DFT results

Task: estimate the r2SCAN meta-GGA result for CoSi₂ (fluorite, C1), Σ11 (113)[11̄0] symmetric tilt GB, S on Si site (substituting on the most compressed Si site, one solute atom per 0.94 nm²) (remark: not checked against measurements).
Answer: segregation energy from a substitutional site in bulk CoSi2 (negative if bound) 0.05 eV